Simulation summary

Task: estimate the DD-RSH-CAM result for monoclinic H8NC3Cl in P21/c, monoclinic.
Answer: computed smallest direct gap 9.492 eV